{"compound": "intermetallic WMo(110) surface", "space_group": "P4/mmm, no. 123", "system": "film thickness 4.5 Å", "method": "WC", "WF [eV]": 4.37}
{"compound": "hafnium niobium sulfide HfNb₃S₈", "system": "sheet", "method": "PBE", "WF [eV]": 6.04}
{"compound": "L12 MnPt₃(111) surface", "system": "film thickness 4.5 Å", "method": "r²SCAN+rVV10", "WF [eV]": 5.18}
{"compound": "intermetallic MgZr₂TiBi₂(100) surface", "space_group": "Immm, no. 71", "system": "film thickness 4.2 Å", "method": "PBE", "WF [eV]": 3.56}
{"compound": "intermetallic MgAl(001) surface", "space_group": "Fd3̄m, no. 227", "system": "film thickness 6.4 Å", "method": "LDA", "WF [eV]": 4.14}
{"compound": "intermetallic Ti₂Sn(112̄0) surface", "space_group": "P6₃/mmc, no. 194", "system": "film thickness 9.4 Å", "method": "PBEsol", "WF [eV]": 4.35}
{"compound": "B₂CTe", "space_group": "R3m, no. 160", "system": "sheet, layer count 3", "method": "optB86b-vdW", "remark": "doubtful", "WF [eV]": 4.38}
{"compound": "GeSb2Te4", "space_group": "R3m", "system": "sheet, 2 layers", "method": "LDA", "remark": "doubtful", "WF [eV]": 4.48}
{"compound": "intermetallic Ni₂CuSn(100) surface", "space_group": "Ama2, no. 40", "system": "film thickness 6.5 Å", "method": "RPBE", "WF [eV]": 4.36}
{"compound": "Ta3Se5S", "system": "sheet", "method": "revPBE", "remark": "doubtful", "WF [eV]": 4.55}
{"compound": "HfZrSeSTe2", "system": "sheet", "method": "PBE", "WF [eV]": 4.97}
{"compound": "β-gold monoselenide(010) surface", "system": "film thickness 7.5 Å", "method": "PBEsol", "WF [eV]": 5.16}
{"compound": "GeC5Si2", "space_group": "Cm", "system": "(010) surface, 7.5 Å film", "method": "LAK", "WF [eV]": 4.98}
{"compound": "tistarite (titanium(III) oxide)", "system": "(0001) facet, film thickness 4.7 Å", "method": "r2SCAN", "WF [eV]": 3.17, "observed": "Ti2O3 (R-3c): work function 3.9 eV (single crystal, (10-12) face, UHV cleaved)"}
{"compound": "hcp lutetium(112̄0) surface", "system": "film thickness 6.9 Å", "method": "PBEsol", "WF [eV]": 3.07, "observed": "Lu (hcp, P63/mmc): work function 3.3 eV"}
{"compound": "intermetallic RuNiAl₂", "system": "(110) film, thickness ≈ 10 Å, Si substituted for the outermost Al", "method": "PBEsol", "WF [eV]": 4.98}
{"compound": "Ga₃AsBi₂(010) surface", "space_group": "Imm2, no. 44", "system": "film thickness 13.0 Å", "method": "PBEsol", "WF [eV]": 4.21}
{"compound": "ThGeTe(100) surface", "space_group": "I4/mmm, no. 139", "system": "film thickness 4.2 Å", "method": "r²SCAN+SOC", "remark": "doubtful: the cells may differ in a second way, such as a distortion that only some of them made, so their differences needn't come from the stated change", "WF [eV]": 4.89}
{"compound": "molybdenum cobalt boride MoCo₂B₄", "space_group": "Immm, no. 71", "system": "(001) facet, film thickness 6.2 Å", "method": "PBEsol", "WF [eV]": 5.16}
{"compound": "MnP-type CrP", "space_group": "Pnma", "system": "(100) surface, 7.9 Å film", "method": "PBE", "remark": "doubtful", "WF [eV]": 4.89}
{"compound": "lanthanum nickel silicide La₂NiSi₃", "space_group": "P6̄m2, no. 187", "system": "(112̄0) facet, film thickness 4.0 Å", "method": "LDA", "WF [eV]": 4.01}
{"compound": "nickel monoboride(001) surface", "space_group": "Cmcm, no. 63", "system": "film thickness 7.5 Å", "method": "PBEsol", "WF [eV]": 5.28}
{"compound": "intermetallic Pd₂In₃(101̄0) surface", "space_group": "P3̄m1, no. 164", "system": "film thickness 12.0 Å", "method": "optB86b-vdW", "WF [eV]": 4.53}
{"compound": "lead germanide PbGe", "space_group": "F4̄3m, no. 216", "system": "(110) facet, film thickness 11.4 Å", "method": "WC", "WF [eV]": 4.33}
{"compound": "zirconium platinum silicide ZrPtSi", "space_group": "Pnma, no. 62", "system": "(010) facet, film thickness 5.9 Å", "method": "PBE", "WF [eV]": 4.39}
{"compound": "CaNi2Ge2", "space_group": "I4/mmm", "system": "(100) surface, 8.1 Å film", "method": "PBEsol", "WF [eV]": 4.16}
{"compound": "T′-lanthanum cuprate(100) surface", "space_group": "I4/mmm, no. 139", "system": "film thickness 4.0 Å", "method": "PBEsol", "WF [eV]": 4.49}
{"compound": "TiPtSe₂Te₂", "system": "sheet", "method": "rev-vdW-DF2", "remark": "doubtful", "WF [eV]": 5.11}
{"compound": "intermetallic RhCo(112̄0) surface", "space_group": "R3̄m, no. 166", "system": "film thickness 7.8 Å", "method": "optB86b-vdW", "WF [eV]": 4.61}
{"compound": "NaAlSi", "space_group": "P4/nmm", "system": "(100) surface, 6.1 Å film", "method": "LDA", "WF [eV]": 3.95}
{"compound": "zirconium ditelluride", "space_group": "P3̄m1, no. 164", "system": "sheet, layer count 4", "method": "LDA", "WF [eV]": 5.15}
{"compound": "marcasite-type ruthenium diphosphide(100) surface", "space_group": "Pnnm, no. 58", "system": "film thickness 5.1 Å", "method": "PBE+D2", "WF [eV]": 4.91}